HSE03 run on Fe9Al2In10 (C2) (remark: doubtful: it includes the strain energy of another functional's geometry) finished: energy relative to the composition-weighted average of Fe3Al4 and Fe3In4 in their C2/m forms = 20.57 meV per atom